{"formula": "orthorhombic PbSiGe6", "sg": "Amm2", "case": "-1.6% uniaxial strain along [010]", "xc": "PET-OMat-S (machine-learned potential)", "volume per atom [Å^3/atom]": 25}
{"formula": "orthorhombic AuVOSe", "sg": "Pmm2", "xc": "GGA-PBEsol", "volume per atom [Å^3/atom]": 16}
{"formula": "rhombohedral Mg4Zn3O7", "sg": "R-3m", "case": "R-3m order with 43% unlike pairs", "xc": "GGA-PBE", "volume per atom [Å^3/atom]": 10}
{"formula": "monoclinic Mg3Zn5O8", "sg": "Cm", "xc": "GGA-PBE", "volume per atom [Å^3/atom]": 13}
{"formula": "trigonal Cd2SeTe", "sg": "P3m1", "case": "-0.8% biaxial strain in the (0001) plane", "xc": "PBE+D3", "volume per atom [Å^3/atom]": 32}
{"formula": "Cs3AgO", "sg": "P63/mmc", "case": "-2% biaxial strain in the (10-10) plane", "xc": "DFT-LDA", "volume per atom [Å^3/atom]": 34}
{"formula": "TaWMoN3", "sg": "R3", "xc": "r²SCAN", "volume per atom [Å^3/atom]": 10}
{"formula": "tetragonal Pb2ZrTaO6", "sg": "P4/mmm", "case": "-1.5% biaxial strain in the (001) plane", "xc": "SevenNet-l3i5 (machine-learned potential)", "volume per atom [Å^3/atom]": 14}
{"formula": "NiCoPt2", "sg": "Cmmm", "xc": "EAM (force field)", "volume per atom [Å^3/atom]": 13}
{"formula": "orthorhombic Li2ScTa", "sg": "Pmm2", "xc": "SevenNet-l3i5 (machine-learned potential)", "volume per atom [Å^3/atom]": 19}
{"formula": "monoclinic MgZnO2", "sg": "Cm", "xc": "r²SCAN", "volume per atom [Å^3/atom]": 12}
{"formula": "orthorhombic NaSrTa2O6", "sg": "Cmmm", "xc": "DFT-LDA", "volume per atom [Å^3/atom]": 12}